With GGA-PBEsol, we obtain for Lu substituting for Ti (6-fold site) in Ti3C2Si [P63/mmc] (1 in 24) a lattice constant a of 3.061 Å, a lattice constant c of 17.65 Å, a mean distance from the doped site to its 6 nearest neighbours of 2.266 Å and a change in volume per atom of 1.578 %. With MS-PBEl, we obtain for a neutral Hf antisite on the Pd site (HfPd) in HfTiMoPd [P4mm] (simulation box of 32 atoms) a density of states within about 0.4 eV of the Fermi level of 0.727 states/eV per atom. With r²SCAN, we obtain for RuSeTe [P213] an energy of formation of -0.4 eV per atom. With N12, we obtain for Hf<sub>2</sub>Zn<sub>3</sub>In [Fmmm] a density of states within about 0.4 eV of the Fermi level of 0.505 states/eV per atom.